Calculated properties

Within HSE12, Co2HfGa (P4/mmm, tetragonal) (remark: doubtful: the cell and its end members may not have kept one structure) is found to have an energy relative to the composition-weighted average of CoGa and CoHf in their Pm-3m forms of 270.6 meV atom⁻¹.